Simulation summary

1. MgNi4Cu in F-43m: r2SCAN formation energy 0.00 eV/atom